Calculated properties

Within PET-OMat-S (machine-learned potential), a neutral Al vacancy in In3Al2GaN6 (Cm) (36-atom cell, from the pure elements) is found to have an E_form of 8.35 eV.
The (110) surface of zinc-blende CdS (F-43m) (8.3 Å film) was studied in PET-OMat-S (machine-learned potential), where its surface formation energy equals 0.35 J/m2.
AuAlV2O7 (C2) was studied in PBEsol, where its lattice constant a equals 7.086 Å, its unit-cell parameter b equals 7.909 Å and its c equals 4.919 Å.
Within PBE, an atomically thin sheet of GeBi2Te4 (R3m) (1 layer) (remark: doubtful) is found to have an EA of 4.83 eV.
The point defect K_Ba in Ba2TaSnO6 (P4/mmm) (25% K) was studied in r2SCAN, where its lattice constant a equals 4.107 Å, its c equals 8.264 Å, its average nearest-neighbor distance at the 12-coordinate dopant site equals 2.936 Å and its per-atom volume change ΔV/V0 equals -4.206 %.
Within PBE+D3, the (10-11) face of SrAl2Si2 (P-3m1) (9.8 Å film) (remark: doubtful) is found to have an electronic density of states near the Fermi level (within about 0.2 eV) of 0.075 states/eV per atom.
Ni5CuAl6 (Cmmm) was studied in EAM (force field), where its average volume per atom equals 13.4 A^3/atom.
Within RPBE, the (10-10) face of ordered Mg0.5Cd0.5Se (P63mc) (3.7 Å film) (remark: doubtful: it includes the strain energy of another functional's geometry) is found to have a surface formation energy of 0.25 J/m2.
Within PBEsol, the (11-20) face of MnCo (P-6m2) (6.1 Å film) (remark: doubtful) is found to have a vacuum work function of 4.15 eV.
Within PBEsol, the point defect Te_Zn⁰ in ordered Mg0.5Zn0.5Te (P3m1) (36-atom cell, from the pure elements) is found to have an E_form of 2.28 eV.
Within MACE-MPA-0 (machine-learned potential), ordered Mg0.5Zn0.5O (Pmn21) is found to have a formation energy of -2.15 eV atom⁻¹.
Na8HfO6 (R-3) was studied in SevenNet-0 (machine-learned potential), where its formation energy equals -1.75 eV atom⁻¹.
Within MACE-MPA-0 (machine-learned potential), Zn substituting for Ni (4-fold site) in LaNi2As2 (Cmme) (1 in 12) is found to have a substitution energy E_sub of 0.55 eV.
Within optB88-vdW, the (110) face of In (Im-3m) (13.5 Å film) is found to have a surface formation energy of 0.45 J/m2. When In (I4/mmm) is measured, the mean surface energy is 0.63 J/m² (generally measured just below the melting point).
MgZnAl4Se8 (F-43m) was studied in PBEsol+U (remark: doubtful: it includes the strain energy of another functional's geometry), where its mixing energy relative to ZnAl2Se4 and MgAl2Se4 in the Fd-3m structure equals 3.926 meV/atom.
The point defect v_W⁰ in WTaN2 (P-6m2) (36-atom cell) was studied in rev-vdW-DF2, where its electronic density of states near the Fermi level (within about 0.4 eV) equals 0.189 states/eV per atom.
As substituting for Sn in SnGe7 (Pmm2) (1 in 4) was studied in PBEsol (remark: doubtful), where its electronic density of states near the Fermi level (within about 0.4 eV) equals 0.131 states/eV per atom.
zinc blende Sn0.5Si0.5 was studied in LDA, where its GH equals 40.58 GPa, its isotropic Young's modulus in the Voigt–Reuss–Hill (VRH) scheme equals 100.7 GPa, its alloy formation energy referenced to the Fd-3m phases of silicon and tin equals 136.9 meV/atom, its νH equals 0.240, its polycrystalline P-wave velocity equals 5.099 km/s and its transverse elastic wave velocity in the polycrystal equals 2.982 km/s.
Within LDA, the point defect v_Sc⁰ in C15 ScNi2 (24-atom cell) is found to have an electronic density of states near the Fermi level (within about 0.4 eV) of 0.892 states/eV per atom.
Within PBE, Li3AlGa2O6 (C2/m) is found to have an average volume per atom of 8.9 A^3/atom.
ordered Sc0.875In0.125N (C2/m) was studied in SevenNet-0 (machine-learned potential), where its bulk modulus B0 equals 189 GPa.
A sheet of Mo5Se7Te3 (Cm) (2 layers) was studied in PBE+D3(BJ) (remark: doubtful), where its EA equals 4.48 eV.
The (100) face of LaPd2Sb2 (P4/nmm) (7.0 Å film) was studied in PET-OMAD-S (machine-learned potential), where its surface formation energy equals 0.76 J/m2.
Within HSE06@PBE, the (100) face of Sr4As2O (I4/mmm) (9.7 Å film) is found to have a computed min. direct gap of 1.052 eV.
Within PBEsol, the point defect Nb_Ta (site 2 of 4) in TiTa2AlC2 (P3m1) (25% Nb) is found to have a lattice constant a of 3.086 Å, a c of 18.71 Å, an average nearest-neighbor distance at the 3-coordinate dopant site of 2.140 Å and a per-atom volume change ΔV/V0 of 0.164 %.
The point defect S_N in cubic InN (12.5% S) was studied in PBE, where its lattice constant a equals 5.178 Å, its average nearest-neighbor distance at the 4-coordinate dopant site equals 2.493 Å and its per-atom volume change ΔV/V0 equals 7.676 %.
A (001) film of TiGeSi (about 9 Å thick (on the ordered crystal's own axes)) was studied in PBEsol, where its vacuum work function equals 3.88 eV.
The point defect v_H⁰ in LuH2 (I4/mmm) (under -2% of biaxial strain in the (001) plane, 24-atom cell, H-rich) was studied in PBEsol, where its E_form equals 1.45 eV.
Ta8B3C (P422) was studied in r2SCAN, where its electronic density of states near the Fermi level (within about 0.4 eV) equals 0.417 states/eV per atom.
Ti2CN (Pmmn) was studied in r²SCAN+SOC, where its electronic density of states near the Fermi level (within about 0.4 eV) equals 0.287 states/eV per atom.
Within r2SCAN, the point defect N_O (next to 1 Ge and 2 Sn) in ordered Sn0.5Ge0.5O2 (P2/c) (1 in 16) is found to have a lattice constant a of 4.556 Å, a unit-cell parameter b of 5.554 Å, a c of 5.005 Å, an average nearest-neighbor distance at the 3-coordinate dopant site of 2.041 Å and a per-atom volume change ΔV/V0 of 1.052 %.
Within SevenNet-l3i5 (machine-learned potential), IrPtSi2 (P21/m) is found to have a lowest zone-centre optic mode frequency (negative when imaginary) of 22.23 cm^-1.